Formula, Symmetry, Case, lab value, Functional, Remark, Result
(010) CdBiO2Br surface, P21/m, 4.2 Å thick film, -, HSE06, -, ionization potential (IP) 7.37 eV
Ti6CN5, C2/m, "O substituting for N (site 3 of 3), 20% O", -, r²SCAN, -, "near-Fermi-level density of states (DOS, window half-width ≈ 0.4 eV) 0.395 states/eV per atom"
CdCl2 (cadmium(II) chloride), R-3m, "2D form, N = 2 layers", -, PBEsol+D3, -, cleavage energy 0.30 J m-2
δ-GaSe, P63mc, "sheet, 1 layer", -, PBE+D3(BJ), -, formation energy per atom -0.51 eV/atom
CdV2O6 (cadmium metavanadate), C2/m, "(010) slab, 7.2 Å thick film", -, GGA-PBEsol, -, ionization potential (IP) 7.52 eV
Mo2S2SeTe, P3m1, "neutral S_Mo (next to 3 S and 3 Se), 24-atom supercell", -, PBE+D3(BJ), -, average nearest-neighbor outward relaxation at the defect site 0.070 Å; displacement d_max of the most displaced host atom 0.115 Å
(11-20) CoPdNi surface, P3m1, 5.3 Å thick film, -, GGA-PBE, -, γ_surf 1.76 J m-2
Ba3Al3Si2Ge, R32, -, -, r2SCAN+rVV10, doubtful: it includes the strain energy of another functional's geometry, energy relative to the composition-weighted average of BaAlGe and BaAlSi in their P-6m2 forms -0.416 meV atom⁻¹
(311) fluorite-type strontium fluoride surface, -, 13.9 Å thick film, "SrF2 (Fm-3m): ionisation energy 10.96 eV (printed as work function, counted from valence band top)", GGA-PBE, doubtful: the cell's symmetry or starting geometry may have kept it from a lower structure, ionization potential (IP) 6.76 eV
Bi4TeS5, -, sheet, -, GGA-PBEsol, -, ionization potential (IP) 6.40 eV
(11-20) NbVCO surface, R3m, 6.1 Å thick film, -, r²SCAN, -, WF 3.61 eV
NaSn2As2, R-3m, "Si substituting for As, 1 in 14", -, LDA, doubtful: it includes the strain energy of another functional's geometry, ΔE_sub 1.37 eV
CuAu-I InAlAs2, -, "neutral Li_i, 32-atom simulation cell, with respect to the elemental phases", -, PBE+D3(BJ), doubtful: it includes the strain energy of another functional's geometry, energy of formation -0.01 eV
(0001) 2H-elemental silver surface, -, 11.8 Å thick film, -, WC+SOC, -, "near-Fermi-level density of states (DOS, window half-width ≈ 0.2 eV) 0.295 states/eV per atom"
rocksalt strontium sulphide, -, -, formation enthalpy -113.1 kcal/mol (298 K), GGA-PBE, -, formation energy per atom -2.16 eV/atom
Cd5S2SeTe2, Cm, "Cl substituting for S (site 2 of 2), 1 in 6", -, LDA, doubtful: it includes the strain energy of another functional's geometry, ΔE_sub 0.38 eV
Cs2Y2Hg2SeS5, Amm2, -, -, r²SCAN, doubtful, reciprocal of the direction-averaged inverse hole effective mass 0.668 m0
(11-20) Si2CGe surface, P3m1, 3.5 Å thick film, -, PET-MAD-S 1.6 (machine-learned potential), -, γ_surf 0.44 J m-2
Ga2Al3P3As2, Imm2, "neutral Ga-on-As antisite, 30-atom cell", -, GGA-PBE, -, average nearest-neighbor outward relaxation at the defect site 0.036 Å; displacement d_max of the most displaced host atom 0.130 Å
In2Sb2STe5, P1, -, -, PBE+D3(BJ), -, atomic volume 30.0 Å3/atom
Sn2HfGeSi2N8, Pm, -, -, LDA, -, unit-cell edge length a 8.158 Å; b lattice parameter 3.150 Å; c-axis length 8.217 Å
CuInO2, P3m1, -, -, MACE-MPA-0 (machine-learned potential), -, formation energy per atom -1.00 eV/atom
CoNi3Si8, Cmmm, "Ag_Ni (site 1 of 2), sublattice concentration 1/6", -, GGA-PBE, -, "near-Fermi-level density of states (DOS, window half-width ≈ 0.4 eV) 0.283 states/eV per atom"
CoFe, -, "film with its surfaces parallel to the (110) planes, with a thickness of about 10 Å", -, r²SCAN, -, magnetic moment 2.38 μB/atom